Calculated properties

Crystal	Case	Method	Remark	Infrared intensity lost (per cell, as that of one line of the same height) [km/mol]
amorphous SiO2 with 4.1 OH/nm²	loss peak (mostly the bend of OH bonded to Si) in the infrared difference spectrum (after less before, reacting groups only, field normal to the surface, 20 cm-1 line width) of the step O-H* + O-SiMe2(NMe2)* → (O)2SiMe2* + HNMe2 (earlier: SiMe2(NMe2)2 binds at O-H and loses NMe2 as HNMe2), 1.5 nm² cell	r²SCAN+rVV10	not checked against measurements; one small patch, and a learned potential made the glass; the product may have lower forms	140